Simulation summary

Within r2SCAN, the (10-17) surface of IrBO3 (space group R-3c) (remark: may be polar) is found to have an E_surf of 1.78 J m⁻². The (120) surface of RuP4 (space group P21/c) was studied in r2SCAN, where its E_surf equals 1.41 J m⁻². Within r2SCAN, a (101)-oriented surface of Ba4TiTa3O12 (space group P4/mmm, No. 123) is found to have an E_surf of 1.26 J m⁻². A (201)-oriented surface of PbIn2S4 (space group Pnma, No. 62) was studied in r2SCAN, where its E_surf equals 0.45 J m⁻². A (01-18)-oriented surface of BeGaAsTe (space group R3m, No. 160) was studied in r²SCAN+rVV10, where its E_surf equals 0.74 J m⁻². Within r2SCAN, the (11-2) surface of LaRhPdSn2 (space group P21/m) is found to have an E_surf of 1.10 J m⁻². A (110)-oriented surface of Ga4ON3 (space group P-43m, No. 215) was studied in r2SCAN, where its E_surf equals 0.58 J m⁻². Within r2SCAN, a (10-13)-oriented surface of MoZn2 (space group P63/mmc, No. 194) is found to have an E_surf of 2.00 J m⁻². Within r²SCAN+rVV10, a (01-12)-oriented surface of SnTe2 (space group P-3m1, No. 164) is found to have an E_surf of 0.31 J m⁻². Within r2SCAN, a (100)-oriented surface of orthorhombic BeSiN2 (space group Pna21, No. 33) is found to have an E_surf of 2.62 J m⁻². Within r2SCAN, the (321) surface of Ca2TlIn (space group Fm-3m) is found to have an E_surf of 0.71 J m⁻². A (110)-oriented surface of TaMo8Fe (space group P4/m, No. 83) was studied in r2SCAN, where its E_surf equals 3.24 J m⁻².